Calculations on B2CCeCo2 (I4/mmm) with isotropic Eliashberg theory in PBEsol yield a superconducting temperature by isotropic Eliashberg theory of 0.0 K.